Q: What does r²SCAN+SOC give for HgAgS (space group C2/m, #12)?
A: The valence-band spin splitting Δ_v is 0.00 meV, the valence-band linear Rashba/Dresselhaus spin-splitting coefficient is 0.00 eV Å, the conduction-band spin splitting Δ_c is 0.00 meV and the spin-splitting parameter α of the conduction band is 0.00 eV Å.

Q: What does r2SCAN meta-GGA give for Rb₂IF₇ (space group C2/c, #15)?
A: The electric field gradient V_zz at Rb is 2.13 ×10²¹ V/m², the (V_xx − V_yy)/V_zz at the Rb site is 0.82, the absolute value of the nuclear quadrupole coupling constant of rubidium is 6.86 MHz, the highest ν_NQR(Rb) is 3.80 MHz, the electric field gradient V_zz at I is -7.42 ×10²¹ V/m² and the (V_xx − V_yy)/V_zz at the I site is 0.64.

Task: estimate the r2SCAN meta-GGA result for ZnPdLa (space group Pnma, #62).
Answer: Zn 3d orbital occupancy per atom 9.9 and DOS-weighted average of E − E_F over occupied Zn 3d states -7.25 eV

Task: estimate the HSE06 hybrid DFT result for HgScBr3 (space group R-3).
Answer: calculated E_gap 1.89 eV

Q: What does r2SCAN meta-GGA give for ZnTi₈C₄ (space group C2/m, #12)?
A: The absorption cross section per unit volume of a small sphere in water from 400 to 700 nm is 14 μm²/μm³ and the absorption cross section per unit volume of a small sphere in water from 700 to 1350 nm is 6.7 μm²/μm³.

Task: estimate the r²SCAN+rVV10 result for Y2AlSb (space group Amm2).
Answer: second-order elastic constant C44 41.5 GPa, second-order elastic constant C55 30.4 GPa and second-order elastic constant C66 85.4 GPa

Q: What does r2SCAN meta-GGA give for InCu₈Sc₃ (space group P3m1, #156)?
A: The unscreened Drude plasma energy is 3.06 eV, the minimum unscreened plasma energy over polarizations is 2.82 eV, the lowest plasmon energy is 12.57 eV, the plasmonic figure of merit −ε′/ε″ at 633 nm is 0.33, the solar absorptance α_s (opaque) is 36 % and the visible transmittance T_vis at a film thickness of 10 nm is 26 %.

Q: What does r2SCAN meta-GGA give for Mg2Co5SiB2 (space group P4/mbm)?
A: The L* (CIELAB colour) is 75, the CIE 1976 a* coordinate is 0.00, the yellowness (b*) is 5 and the CIELAB chroma C* is 5.

Task: estimate the r2SCAN meta-GGA result for IrSc₃ (space group Pnma, #62).
Answer: L* (CIELAB colour) 75, CIE 1976 a* coordinate -1, yellowness (b*) 9 and CIELAB chroma C* 9

Q: What does r2SCAN meta-GGA give for Cr₄AlS₈ (space group F4̄3m, #216)?
A: The net spin moment is 0.85 μB per atom.

Task: estimate the r2SCAN meta-GGA result for Zn₄PtPdLa₂ (space group Amm2, #38).
Answer: minimum palladium–zinc bond distance d_min 2.67 angstrom, minimum platinum–zinc bond distance d_min 2.68 angstrom, minimum lanthanum–palladium bond distance d_min 2.82 angstrom and minimum lanthanum–platinum bond distance d_min 2.84 angstrom

Task: estimate the r2SCAN meta-GGA result for Sr6Ag3Zn (space group P21/m).
Answer: formation energy per atom -0.16 eV/atom

Task: estimate the r2SCAN meta-GGA result for CaTiS₃O₁₂ (space group R3c, #161).
Answer: bulk modulus B 63 GPa

Task: estimate the r2SCAN meta-GGA result for Cr₂P (space group P6̄2m, #189).
Answer: unscreened Drude plasma energy 2.99 eV, minimum unscreened plasma energy over polarizations 1.71 eV, lowest plasmon energy 20.92 eV, solar absorptance α_s (opaque) 50 %, visible transmittance T_vis at a film thickness of 10 nm 25 % and hyperbolic window width 0.14 eV

Task: estimate the r2SCAN meta-GGA result for Co₃CrP₄ (space group Pm, #6).
Answer: average Bader volume of Cr 8.8 Å^3, average Bader volume of Co 9.6 Å^3 and average Bader volume of P 13.6 Å^3

Q: What does r²SCAN+rVV10 give for NiSrSb (space group P6₃/mmc, #194)?
A: The unscreened Drude plasma energy is 3.99 eV, the minimum unscreened plasma energy over polarizations is 1.26 eV, the lowest plasmon energy is 12.59 eV, the solar absorptance α_s (opaque) is 52 %, the visible transmittance T_vis at a film thickness of 10 nm is 52 % and the hyperbolic window width is 0.33 eV.

Q: What does r2SCAN meta-GGA give for YHf2P3 (space group Immm)?
A: The electronic density of states at the Fermi level N(E_F) is 0.32 per eV per atom.

Q: What does r2SCAN meta-GGA give for BiTi₂S (space group R3m, #160)?
A: The real relative permittivity (n² − k²) at 633 nm is -3.6 and the imaginary part of the dielectric function at 633 nm is 22.

Task: estimate the r2SCAN meta-GGA result for InPd₁₅Y₄ (space group P4/mmm, #123).
Answer: In 5p orbital occupancy per atom 1.8 and DOS-weighted average of E − E_F over occupied In 5p states -3.66 eV

Q: What does r2SCAN meta-GGA give for YTiNbO6 (space group P21/c)?
A: The second-order elastic constant C11 is 305 GPa, the second-order elastic constant C12 is 146 GPa, the second-order elastic constant C13 is 92.0 GPa, the second-order elastic constant C22 is 312 GPa, the second-order elastic constant C23 is 114 GPa and the second-order elastic constant C33 is 211 GPa.

Q: What does HSE06 hybrid DFT give for AlH₆P₃O₆ (space group C2/c, #15)?
A: The calculated E_gap is 7.39 eV.

Q: What does r2SCAN meta-GGA give for Sc5InGa6 (space group Immm)?
A: The calculated E_gap is 0.00 eV.

Task: estimate the r2SCAN meta-GGA result for In₅PtCa₃ (space group P6̄2m, #189).
Answer: worst-axis ρ_0λ 37.8 ×10⁻¹⁶ Ω m²

Q: What does r2SCAN meta-GGA give for RhCoY₂C (space group P4/mmm, #123) (remark: metallic, and in good metals electrons carry most of the heat)?
A: The B/G is 2.04, the speed of longitudinal sound waves is 5.48 km s⁻¹, the transverse sound velocity is 2.99 km s⁻¹, the average speed of sound is 3.33 km s⁻¹, the characteristic Debye temperature Θ is 383 K and the κ_L,min is 0.95 W/(m K).

Task: estimate the r2SCAN meta-GGA result for Ir₅Ti₃ (space group Cmmm, #65).
Answer: formation energy per atom -0.89 eV/atom

Task: estimate the r²SCAN+U result for FeV₃P₆O₂₄ (space group R3, #146).
Answer: modulus of rigidity 44.2 GPa, Young's modulus of elasticity 107 GPa, Poisson coefficient 0.21, density 3.01 g cm⁻³, bulk modulus (K) 62.5 GPa and elastic anisotropy (universal index) 0.67

Q: What does r²SCAN+rVV10 give for the 119Sn nuclear gamma resonance (NGR) spectrum of Sn₂SbSe (space group P4/mmm, #123)?
A: The mean IS (vs. CaSnO₃ or SnO₂) is 3.02 mm/s.

Task: estimate the r²SCAN+rVV10 result for TaK₃PoSe₃ (space group R3m, #160).
Answer: energy separation between the two highest valence bands 0.00 eV

Q: What does r2SCAN meta-GGA give for Na₂B₂S₇ (space group C2/c, #15)?
A: The electron effective mass is 0.87 m0.

Task: estimate the HSE06 hybrid DFT result for C₆HF₃N₄ (space group P2₁2₁2₁, #19).
Answer: calculated smallest valence-to-conduction band separation at the same k-point 4.45 eV and calculated band gap including spin-orbit coupling 4.43 eV

Task: estimate the r2SCAN meta-GGA result for W5As4 (space group I4/m).
Answer: total DOS at the Fermi energy calculated with SOC 0.36 per eV per atom

Task: estimate the r2SCAN meta-GGA result for Y2Rh2Si3 (space group Cmcm).
Answer: hyperbolic window width 0.00 eV and average interband ε₂ between 800 and 2500 nm 32